First-principles data

CoScVS4 (space group C2/m) by r²SCAN+rVV10 => V/N 17.5 Å³ per atom
Mn2Fe2AlB4 (space group Immm) by r²SCAN => formation energy -0.32 eV/atom
Cr-Ni-Ir compound CrNi$_2$Ir (space group I4/mmm, no. 139) by r²SCAN => maximum local moment m$_{max}$ 2.43 μ_B, magnetisation μ$_{0M}$ 0.00 T, modulus of the electron spin polarization P(E$_F$) 0.00 %, magnetic energy difference ΔE = E$_{other}$ − E$_{FM}$ (lowest-energy other order) -10 meV per magnetic atom
FeSiP$_3$O$_{11}$ (space group R$\bar{3}$c, no. 167), (11$\bar{2}$0) surface by r²SCAN+U => surface energy per unit area 1.16 J/m^2
calcium yttrium titanium oxide (CaYTi$_2$O$_6$) (space group P2$_1$, no. 4) by r²SCAN+U => total magnetic moment per atom 0.10 μB/atom
Cs6BeGe8 (space group Fmm2) by HSE => computed VBM–CBM gap 1.43 eV
AgCu$_2$SbO$_4$ (space group P$\bar{1}$, no. 2), treated as non-magnetic by r²SCAN+rVV10 => crystallographic density D$_x$ 6.82 g cm⁻³, cohesive energy (E$_{coh}$) 4.05 eV/atom
Rh2CdZn (space group Fm-3m) by r²SCAN => crystallographic density D$_x$ 10.72 g cm⁻³, energy above the convex hull of competing phases 79 meV/atom, cohesive energy (E$_{coh}$) 3.57 eV/atom, density of states at the Fermi level 0.54 per eV per atom
InSnSiN$_3$ (space group P6$_3$, no. 173) by r²SCAN+rVV10 => total magnetic moment per atom 0.00 μB/atom
Pd2Ir2S5 (space group P1) by r²SCAN+rVV10 => V/N 16.9 Å³ per atom
magnesium manganese ruthenium nitride (Mg$_2$MnRuN$_4$) (space group P1, no. 1) by r²SCAN => formation energy -0.57 eV/atom
hafnium titanium manganese hydride (HfTi$_2$Mn$_2$H$_2$) (space group I4/mmm, no. 139) by r²SCAN => V/N 12.5 Å³ per atom
MnTiTe2 (space group C2/m) by r²SCAN+rVV10 => V/N 23.7 Å³ per atom
barium magnesium iridium oxide (Ba$_2$MgIrO$_6$) (space group P$\bar{3}$m1, no. 164) by r²SCAN => formation energy -2.30 eV/atom
aluminum selenide (Al$_2$Se$_3$) (space group Cmce, no. 64), treated as non-magnetic by r²SCAN+rVV10 => formation energy -0.95 eV/atom; vs lab value: Al2Se3 (phase not stated): formation enthalpy -135 kcal/mol (298 K)
LiCdZnInTe$_4$ (space group I$\bar{4}$, no. 82) by HSE => V/N 32.5 Å³ per atom
Mg-In-Ga compound MgIn$_2$Ga (space group Cmce, no. 64) by r²SCAN => V/N 22.8 Å³ per atom
Ag$_2$BeSiO$_4$ (space group I$\bar{4}$, no. 82), (100) surface by r²SCAN => IP 5.77 eV
Cd2Sb2O7 (space group Fd-3m), (110) surface, against: water by band alignment (HSE06, as a correction to r²SCAN) => CBM energy above the H⁺/H₂ level at pH 7 (HSE06) -1.49 eV, VBM offset below the O₂/H₂O redox level at pH 7 (HSE06) 2.47 eV, lower of the HSE06 driving forces for hydrogen and oxygen evolution at pH 7 -1.49 eV
Ta-Fe compound TaFe$_3$ (space group P4/mmm, no. 123) by r²SCAN => V/N 13.1 Å³ per atom
niobium palladium telluride (NbPd$_3$Te$_3$) (space group Amm2, no. 38) by r²SCAN+rVV10 => crystallographic density D$_x$ 8.70 g cm⁻³, energy above the convex hull of competing phases 51 meV/atom, cohesive energy (E$_{coh}$) 4.36 eV/atom, density of states at the Fermi level 0.43 per eV per atom
Co-Pt-Sn compound Co$_2$PtSn (space group I$\bar{4}$m2, no. 119) by r²SCAN (remark: the magnetic order is undecided) => maximum local moment m$_{max}$ 1.87 μ_B, magnetisation μ$_{0M}$ 0.00 T, modulus of the electron spin polarization P(E$_F$) 0.00 %, magnetic energy difference ΔE = E$_{other}$ − E$_{FM}$ (lowest-energy other order) 0.0 meV per magnetic atom
silver niobium sulfide (AgNbS$_2$) (space group P$\bar{6}$m2, no. 187) by r²SCAN+rVV10 => V/N 18.9 Å³ per atom
bismuth nickel sulfide (Bi$_2$NiS$_5$) (space group P$\bar{1}$, no. 2) by r²SCAN+rVV10 => V/N 23.3 Å³ per atom